Calculated properties

Calculations on Fd-3m C(110) on R-3m Ge4As2Te7(0001) with r2SCAN+rVV10 with HSE06 band edges yield a band offset VBM(film) − VBM(substrate) of -1.66 eV and a band offset CBM(film) − CBM(substrate) of 3.52 eV.
With r2SCAN+rVV10 with HSE06 band edges, we obtain for Pbcm CaNb2O4(010) on P3121 GeO2(10-10) a band offset VBM(film) − VBM(substrate) of 5.10 eV and a band offset CBM(film) − CBM(substrate) of 1.76 eV.
With r2SCAN+rVV10 with HSE06 band edges, we obtain for a Cu2HgSiSe4 (010)/Bi2Te3 (0001) stack a band offset VBM(film) − VBM(substrate) of -0.20 eV and a band offset CBM(film) − CBM(substrate) of 0.72 eV.
With r2SCAN+rVV10 with HSE06 band edges, we obtain for a cubic C (100)/CaSnF6 (11-20) stack a band offset VBM(film) − VBM(substrate) of 3.86 eV and a band offset CBM(film) − CBM(substrate) of 1.19 eV.
With r2SCAN+rVV10 with HSE06 band edges, we obtain for an AlInAs2 (001) [zincblende (100)]/CdGeAs2 (100) stack, coincidence cell 4 (remark: not checked against measurements) a band offset VBM(film) − VBM(substrate) of -0.27 eV.
Calculations on R-3 Ba2BiSbO6(10-14) on Fd-3m MgRh2O4(110) with r2SCAN+rVV10 with HSE06 band edges (remark: this method missed its lab check) yield a band offset VBM(film) − VBM(substrate) of 0.07 eV and a band offset CBM(film) − CBM(substrate) of -0.45 eV.
Calculations on an InGaP2 (001) [zincblende (100)]/GaP (100) stack, coincidence cell 2 with r2SCAN+rVV10 with HSE06 band edges (remark: not checked against measurements) yield a band offset VBM(film) − VBM(substrate) of 0.13 eV.
With r2SCAN+rVV10 with HSE06 band edges, we obtain for a GdTaO4 (001)/Bi2GeO5 (100) stack (remark: 4f levels left out; this method missed its lab check) a band offset VBM(film) − VBM(substrate) of -0.09 eV and a band offset CBM(film) − CBM(substrate) of 2.08 eV.
When the interface of GaAs with ZnSnP2 is measured, the valence band offset is 0.13 eV (GaAs's edge is the higher, staggered gaps) and the conduction band offset is 0.03 eV (in size, staggered gaps). With r2SCAN+rVV10, we obtain for a GaAs (100)/ZnSnP2 (100) stack, coincidence cell 2 (remark: not checked against measurements) a band offset VBM(film) − VBM(substrate) of 0.20 eV and a band offset CBM(film) − CBM(substrate) of -0.17 eV.
With r2SCAN+rVV10 with HSE06 band edges, we obtain for a CdSnP2 (101)/AgGaSe2 (101) stack (remark: this method missed its lab check) a band offset VBM(film) − VBM(substrate) of 0.16 eV and a band offset CBM(film) − CBM(substrate) of -0.03 eV.
With r2SCAN+rVV10 with dielectric-dependent hybrid r2SCAN band edges, we obtain for an AgInS2 (101)/CdGeAs2 (101) stack, coincidence cell 2 (remark: this method missed its lab check) a band offset VBM(film) − VBM(substrate) of -0.66 eV and a band offset CBM(film) − CBM(substrate) of 0.64 eV.
Calculations on a Cu2CdSnTe4 (001)/PbSe (100) stack with r2SCAN+rVV10 with HSE06 band edges (remark: this method missed its lab check) yield a band offset VBM(film) − VBM(substrate) of 0.21 eV and a band offset CBM(film) − CBM(substrate) of 0.50 eV.
Calculations on a SiGe (110)/ZnSnP2 (110) stack with r2SCAN+rVV10 (remark: not checked against measurements) yield a band offset VBM(film) − VBM(substrate) of 0.48 eV and a band offset CBM(film) − CBM(substrate) of -0.13 eV.
With r2SCAN+rVV10 with HSE06 band edges, we obtain for P4mm PbTiO3(100) on R-3 BiI3(01-12) (remark: this method missed its lab check) a band offset VBM(film) − VBM(substrate) of 0.09 eV and a band offset CBM(film) − CBM(substrate) of 1.13 eV.
Calculations on a PbSe (100)/Zn2SnO4 (001) [spinel (100)] stack with r2SCAN+rVV10 with HSE06 band edges yield a band offset VBM(film) − VBM(substrate) of 2.33 eV and a band offset CBM(film) − CBM(substrate) of -0.34 eV.
Calculations on Pnnm FeSe2(001) on Cmcm BaPdS2(110) with r2SCAN+rVV10 with HSE06 band edges yield a band offset VBM(film) − VBM(substrate) of 0.34 eV and a band offset CBM(film) − CBM(substrate) of 0.69 eV.